DFT results

compound & space group & system & theory & remark & result \\
\hline
VZn3Ga3 & R-3m & - & HSE06 & - & density of states within about 0.4 eV of the Fermi level 0.237 states/eV per atom \\
monoclinic MgHf$_{5}$N$_{6}$ & C2/m & - & r2SCAN & - & shortest distance between two atoms 2.205 Å \\
tetragonal Ni$_{2}$AlO$_{4}$ & I4$_{1}$/amd & Sn$_{\mathrm{Al}}$, 1 in 4 & HSE06 & - & density of states within about 0.4 eV of the Fermi level 0.063 states/eV per atom; spin polarisation near the Fermi level 99.28 %; net spin moment of the cell 13 μB; largest spin moment on one atom 1.710 μB \\
monoclinic MgZr$_{3}$Pt$_{2}$PdAl$_{2}$ & Cm & - & HSE06 & - & density of states within about 0.4 eV of the Fermi level 0.421 states/eV per atom \\
tetragonal Zn$_{5}$SSe$_{2}$Te$_{2}$ & I$\bar{4}$m2 & (100) surface plane, 8.2 Å film & optPBE-vdW & - & ionization potential 5.38 eV \\
tetragonal TiMnCu$_{4}$Ga$_{2}$ & P4/mmm & Hf$_{\mathrm{Ti}}$, 1 in 4 & r2SCAN & - & lattice constant a 4.233 Å; lattice constant c 5.943 Å; mean distance from the doped site to its 14 nearest neighbours 2.801 Å; change in volume per atom 1.326 % \\
tetragonal Pb$_{2}$Ca$_{2}$SbBiS & I4mm & - & PBEsol & - & hole mass (harmonic mean over directions) 0.381 m_e; highest zone-centre vibration of the computed cell 389.9 cm⁻¹ \\
monoclinic Hf$_{2}$TaS$_{5}$Te & Cm & two-dimensional structure, 2 layers & HSEsol & doubtful & work function 4.90 eV \\
LiNbO3-type MgTiO$_{3}$ & - & (11$\bar{2}$0) surface plane, 5.1 Å film & MACE-MPA-0+D3(BJ) (machine-learned potential) & - & surface energy 1.57 J/m2 \\
cubic Pu$_{3}$Ga & - & - & LDA & not the ground state & magnetic moment 3.84 μB/atom \\
orthorhombic Pd$_{4}$Au$_{5}$ & Immm & (001) surface plane, 11.9 Å film & r2SCAN & - & work function 5.14 eV \\
rhombohedral LiBaSr$_{3}$B$_{3}$N$_{6}$ & R$\bar{3}$m & - & PET-OMAD-S (machine-learned potential) & doubtful: the cell and its end members may not have kept one structure & energy of mixing from LiSr4B3N6 and LiBa4B3N6 in the Im-3m structure -2.550 meV/atom \\
tetragonal HfTa$_{2}$Si$_{2}$ & P4/mbm & Vac$_{\mathrm{Ta}}^{×}$, 30-atom cell & r2SCAN & - & mean outward shift of the defect site's first shell of neighbours -0.091 Å; largest shift of a host atom 0.130 Å \\
monoclinic BaSrHfSe$_{4}$ & Pm & - & evGW@r2SCAN & - & theoretical band gap 3.57 eV \\
monoclinic Ba$_{2}$Sr$_{8}$Mg & C2/m & (110) surface plane, 18.2 Å film & HSEsol & - & theoretical band gap 0.00 eV \\
rhombohedral Fe$_{3}$AlGe & R$\bar{3}$m & (10$\bar{1}$1) surface plane, 4.2 Å film & HISS & - & magnetic moment 1.69 μB/atom \\
hexagonal Zr$_{3}$Ti$_{3}$CoS$_{2}$ & P$\bar{6}$2m & - & PBEsol & - & formation energy -0.96 eV/atom \\
monoclinic Nb$_{2}$RuTe$_{4}$ & C2/m & (110) surface plane, 3.5 Å film & PBEsol & - & density of states within about 0.2 eV of the Fermi level 1.519 states/eV per atom \\
Sc2Te3 & R-3 & (10-10) surface, 8.1 Å film & r2SCAN & - & surface energy 0.54 J/m2 \\
tetragonal Hf$_{4}$InSn & P4/mcc & (101) surface plane, 6.5 Å film & HSE06 & - & work function 3.78 eV \\
quartz-type GeO$_{2}$ & - & (10$\bar{1}$1) surface plane, 3.4 Å film & AM05 & doubtful: it includes the strain energy of another functional's geometry & surface energy 1.12 J/m2 \\
orthorhombic Sb$_{4}$S$_{3}$Se$_{3}$ & Pmc2$_{1}$ & two-dimensional structure, 1 layer & r2SCAN+D3(BJ) & - & hole mass (harmonic mean over directions) 0.331 m_e \\
hexagonal Sb$_{2}$Te & - & Se$_{\mathrm{Te}}$ (3-fold site), 16.7% Se & rVV10 & doubtful & density of states within about 0.4 eV of the Fermi level 0.175 states/eV per atom \\
Pd2F5 & P-1 & neutral F vacancy (site 3 of 5), 28-atom cell, F-rich & HSE06 & doubtful: it includes the strain energy of another functional's geometry & formation energy 0.75 eV \\